DFT results

In5P4Sb (I-4m2) by vdW-DF3-opt2 -> cell volume per atom 27.7 Å³/atom
YHf2N3 (P-3m1), -2% uniaxial strain along [0001] by HSE06 -> min. optical phonon freq. at Γ (imag. as negative) 106.4 cm^-1
Al2 B1 In1 N4 (P-42m, no. 111), +1.2% uniaxial strain along [001] by r2SCAN (remark: without LO-TO splitting) -> highest phonon wavenumber at q = 0 (without LO–TO splitting) 759 cm^-1
S1 Sn4 Te3 (R-3m, no. 166) by PBEsol -> cell volume per atom 29.0 Å³/atom
Cd2 K1 Rb1 Sb2 (P-3m1, no. 164) by rSCAN -> calculated band gap 0.43 eV
Ag1 Bi1 Cl6 K1 (C2, no. 5) by MS1 (remark: doubtful: the average over energy may be far from the value at the Fermi level itself, and can even change the other way) -> near-Fermi-level density of states (DOS, window half-width ≈ 0.2 eV) 0.604 states/eV per atom
S5 Se1 Zr3 (R3, no. 146), +1% biaxial strain in the (0001) plane by r2SCAN+D3(BJ) -> cell volume per atom 23.6 Å³/atom
TiNbRu2 (Cmcm) by r2SCAN+SOC (remark: doubtful: the average over energy may be far from the value at the Fermi level itself, and can even change the other way) -> near-Fermi-level density of states (DOS, window half-width ≈ 0.2 eV) 0.993 states/eV per atom
Au3 In8 Ni1 (Pm-3m, no. 221) by OFR2 -> E_form -0.27 eV per atom
Cd1 In2 O6 Pb1 (R-3, no. 148) by PBEsol -> c44 37.47 GPa, ν_H 0.321, polycrystalline P-wave velocity 4.888 km/s, shear sound speed (polycrystalline) 2.512 km/s, θ_D from the mean sound velocity 345.4 K
zinc-blende AlP (F-43m) by DD-r2SCANH -> calculated smallest valence-to-conduction band gap at the same k-point 4.551 eV [measured: smallest direct gap 3.62 eV (zincblende, 298 K)]
Ca2 F1 P1 (Pmmn, no. 59), +2% biaxial strain in the (001) plane by MACE-MPA-0 (machine-learned potential) -> cell volume per atom 22.0 Å³/atom